Calculated properties

MgTe (P63/mmc), element: Te
functional: r2SCAN+rVV10, harmonic
r2SCAN+vdW rms vibrational amplitude of Te per Cartesian direction at 298 K: 0.099 Å